Formula & Symmetry & Method & Result \\
\hline
VIrGa & P-62m & DFT (r2SCAN) & nearest-neighbour Ir–Ga distance 2.54 Å; nearest-neighbour V–Ir distance 2.63 Å \\
Sr₅Al₂Sn₇ & C2/m & DFT (r2SCAN) & per-atom electron population of the occupied Al(3p) states 2.4; occupied Al 3p band centre relative to EF -3.40 eV; per-atom electron population of the occupied Sn(5s) states 1.5; occupied Sn 5s band centre relative to EF -7.38 eV; per-atom electron population of the occupied Sn(5p) states 3.2; occupied Sn 5p band centre relative to EF -2.44 eV \\